Calculated properties

Q³ α-cristobalite SiO2(101) surface (4.9 SiOH nm⁻²), band of the skeletal bend at CH bonded to two C and Ru (mixed with the bend of CH bonded to two C and Ru; skeletal bend at Ru bonded to five C and two O; the higher in wavenumber of 2 such; one mode per cell) at the reacting site before the step O-Ru(C5H5)* + H2O + H2O → O-Ru(OH)* + CpH + H2O (earlier: RuCp2 binds at O-H and loses Cp as CpH), 1.6 nm² cell
functional: GGA-PBEsol
remark: not checked against measurements
surface-normal component of the infrared intensity per cell: 2.3 km/mol

Si(100)-(2×1) with coadsorbed NH2 and H (one pair per dimer, all NH2 along one edge of the dimer row), band of the Si-N stretch of NH2 bonded to Si (3 modes per cell) at the reacting site before the step N-H* + SiMe3(NMe2) → N-SiMe3* + HNMe2, 1.2 nm² cell
functional: r2SCAN+rVV10
remark: not checked against measurements
surface-normal component of the infrared intensity per cell: 36 km/mol